DFT results

| crystal | symmetry | functional | remark | Ba4P2O–Ba4P2S mixing energy (Cmce endmembers as reference) [meV atom⁻¹] |
|---|---|---|---|---|
| Ba8P4SO | C2/m | HISS+SOC | doubtful: the cell and its end members may not have kept one structure | 8.309 |